First-principles data

monoclinic ordered Hf₀.₅Ti₀.₅Se₂ [Cm, No. 8]
functional: r2SCAN+D3(BJ)
formation energy: -1.41 eV per atom

trigonal BaInAlF₆ [P312, No. 149]
functional: DFT (r2SCAN)
remark: doubtful
hole mass (harmonic mean over directions): 2.231 m_e